Task: estimate the HSE06 result for tetragonal Al3Co2Cu [I4/mmm, no. 139] (remark: without LO-TO splitting).
Answer: highest Γ-point phonon frequency 385 cm⁻¹

Q: What does LDA give for rhombohedral Ga3Zn3Ag2 [R32, no. 155]?
A: The N(E) within ~0.2 eV of EF is 0.164 states/eV per atom.

Task: estimate the r2SCAN result for SrAsP2 [P-1].
Answer: conduction-band effective mass 0.36 m0

Task: estimate the HSE06 result for rhombohedral MgGeH6 [R-3, no. 148].
Answer: theoretical direct band gap 1.697 eV